In-substituted Al(111) (one host atom replaced in the top layer) by BEEF-vdW on rescaled rev-vdW-DF2 geometries (remark: the same calculation in rev-vdW-DF2 missed its lab check on pure metals) → substitution energy of In for Al (In referenced to gas-phase InH₃ minus 3/2 H₂, Al to solid Al) -2.04 eV, E_segr from a like site at 4.7 Å depth to this site (negative if exothermic) -0.93 eV
amorphous Si₃N₄, surface groups: 4.3 NH₂/nm² + 4.3 NH/nm², MoCl5 adsorbed on a full inhibitor layer of octylphosphonic acid (bound by OctPO3H2 + NH2* → PC8H18O3* + NH3; 4.3 per nm²), 1.16 nm² supercell by r²SCAN+rVV10 (remark: one patch of a glass that a learned potential made; the slab has a lower form) → shortest distance from the molecule's Cl to an inhibitor's H 2.74 Å, height of the precursor Mo atom above the topmost heavy atom of the undisturbed layer 0.4 Å, Bader net charge of the adsorbate -0.01 e
isolated system of one neutral lithium atom and one neutral aluminum atom, state: lowest found, energy reference: free atoms by scalar-relativistic CCSD(T) (remark: not checked against measurements) → potential energy of interaction with the atoms 2 Å apart 0.174 eV, potential energy of interaction with the atoms 2.2 Å apart -0.416 eV
gas-phase dissociation Fe(CO)3(SMe2)⁺ → Fe(CO)2(SMe2)⁺ + CO by ωB97M-V//ωB97X-D3(BJ) (remark: not checked against measurements; far from the other functionals; a ground state's spin is unsure) → dissociation energy at 0 K 0.74 eV
clean (100) surface of TiN, reaction WF6 → WF5* + F* at a full inhibitor layer of acetylacetone (enol) (bound by Hacac → C5H7O2* + ½ H2; 3.4 per nm²), less one molecule per cell,, 1.78 nm² supercell by r²SCAN+rVV10 → Bader atomic charge of the Ti atom taking part in the reaction, at the transition state 2.01 e, Bader atomic charge of the W atom taking part in the reaction, at the transition state 2.83 e, Bader atomic charge of the F atom taking part in the reaction, at the transition state -0.72 e
self-trapped holes (a peroxide at charge +2) in amorphous InGaZnO4 (cooled at 270 K/ps), on atoms within a few Å of an O site at the top of the valence band, originally bonded to Ga at 1.86 Å, Zn at 1.93 Å, In at 2.09 Å, Fermi level at the conduction band minimum, against the perfect film by HISS (remark: a learned potential made the glass; not checked against measurements, and a related check on crystals missed; one site in one model) → formation energy at charge +2 4.59 eV
amorphous SiO2 of ordinary density, built by bond switching, one H2O molecule by transition-state theory on r²SCAN+rVV10 (remark: not checked against measurements; the glass is a bond-switching model; may hold only below about 10^4 Pa; uncertain by an order of magnitude or more; a real film may be far more permeable; in some cells a lower path may be missing) → log10 permeability in mol/(m s Pa) at 25 °C (dilute-gas limit, median of 5 cells) -18.3
an isolated pair of neutral Ti and Kr atoms, lowest electronic state found by scalar-relativistic r²SCAN → energy of the next electron configuration found above the lowest at 3 Å separation 0.09 eV
gaseous MoCl3Br, name: bromotrichloromolybdenum by PBE0-D3(BJ)//ωB97X-D3(BJ) (remark: the singlet is spin-contaminated, so the true gap is probably about twice this) → E_el(S = 0) − E_el(S = 1) 0.35 eV
the gas-phase dissociative ionization e⁻ + GaF2Br → GaFBr⁺ + F + 2 e⁻ by B2GP-PLYP-D3(BJ)//ωB97X-D3(BJ) (remark: not checked against measurements) → thermochemical onset at 0 K 13.52 eV
surface obtained from bare rutile SnO₂(110) by removing 3.1 O per nm² and incorporating 2 Cl for every O lost, 1.29 nm² surface cell by r²SCAN+rVV10 (remark: from a provisional projection; sensitive to the slab's thickness) → mean ICOHP for Cl-Sn pairs where the added Cl binds to 2 Sn -3.79 eV, mean Cl-Sn bond order (ICOBI) for added Cl bonded to 2 Sn 0.48
bare Cu2O(111), ordered monolayer of the alcohol C10H5F17O (R-OH → RO* + H*, R = 1H,1H,2H,2H-perfluorodecyl, H* on a surface anion), 2.15 molecules per nm², 2 per cell by optB88-vdW on rev-vdW-DF2 geometries (remark: this kind of calculation missed its lab check; such changes were mostly too negative; a non-stoichiometric surface may be more stable; protons moved, so the layer isn't quite the equation's product; includes a rearrangement of the surface) → ΔΦ (vacuum level shift, no band bending) -1.02 eV
hydroxylated monoclinic ZrO₂(1̄11) surface with a bridging OH density of 4.5 nm⁻², reaction O-Hf(C5H5)(NMe2)2* + H2O → O-Hf(C5H5)(NMe2)(OH)* + HNMe2 (co-reactant's ligand exchange; following O-H* + HfCp(NMe2)3 → O-Hf(C5H5)(NMe2)2* + HNMe2; the grafted Hf is bonded to two O of the surface), 1.33 nm² surface cell by HSE06-D3(BJ)//r²SCAN+rVV10 (remark: r2SCAN+rVV10 missed its lab check on barriers; a higher saddle may lie on the way; the barrier may be largely the molecule's release from another site) → activation barrier from the adsorbed state 0.97 eV, ΔE_TS with reactants at infinite separation as reference -0.26 eV, reverse reaction barrier relative to the adsorbed product state 1.08 eV, E_a,overall incl. desorption (largest energy increase from any state to a later one) 0.97 eV
the reaction SiCl3N(C(CH3)(NCH(CH3)2))(CH(CH3)2)* → iPr-amd* + SiCl3* on Si-terminated NiSi2(111), iPr-amd: N,N'-diisopropylacetamidinate by rev-vdW-DF2 (remark: this method missed its lab check; the saddle is mainly another motion than the bond's breaking) → E_TS relative to the gas-phase reactant 0.40 eV
a-InGaZnO (In:Ga:Zn = 5:1:3), In atom (bonded to 6 O; 3.17 Å from the defect) at an O vacancy holding two H (charge 0; as two H on metals; the missing O was bonded to 2 In and 1 Zn; nearest metals In at 2.1 Å, In at 2.1 Å, Zn at 2.2 Å, In at 3.2 Å and Zn at 3.2 Å) by r²SCAN (remark: such values missed their lab check, which had only other elements; a learned potential made the glass) → indium-115 quadrupolar coupling C_Q 78 MHz, EFG asymmetry parameter η 0.72
H-terminated Si(111) with one H per top-layer Si atom, etch step (*Si)GeBr3 + H(g) → *Si• + GeHBr3(g) (H• breaking the last Ge-Si back bond, from the Ge side), 1.15 nm² surface cell by rev-vdW-DF2//r²SCAN+rVV10 (remark: r2SCAN+rVV10 missed its lab check on barriers; semilocal DFT tends to lower or remove radicals' barriers; the saddle covers only a later part of the step) → saddle-point energy relative to the separated reactants -0.37 eV